CuAl [C2/m], interstitial F, cell with β = 125° by RPBE + defect scattering theory (remark: not checked against measurements) => residual resistivity in the dilute limit (averaged over directions) 11.0 μΩ cm per at.%
Pd$_2$Si [P$\bar{6}$2m], Pd antisite on the Si site, silicon site at Wyckoff position 2c by r2SCAN + defect scattering theory (remark: not checked against measurements; the crystal distorts easily, so it may depend on the cell; may not be converged with the cell's size; a host atom left its site as it relaxed; may depend on the cell's size) => residual resistivity in the dilute limit (averaged over directions) 54.6 μΩ cm per at.%, residual resistivity in the dilute limit (along a) 64.8 μΩ cm per at.%, residual resistivity in the dilute limit (along c) 34.1 μΩ cm per at.%
Pd2Al3 [P-3m1], Pd on Al's site, the 2d Al site by r2SCAN + defect scattering theory (remark: not checked against measurements) => residual resistivity in the dilute limit (averaged over directions) 11.3 μΩ cm per at.%, residual resistivity in the dilute limit (along a) 8.72 μΩ cm per at.%, residual resistivity in the dilute limit (along c) 16.4 μΩ cm per at.%
RuSi [Pm-3m], Pt on Ru's site by LAK + defect scattering theory (remark: not checked against measurements; may not be converged with the cell's size; spin-orbit coupling would change it) => residual resistivity in the dilute limit 1.61 μΩ cm per at.%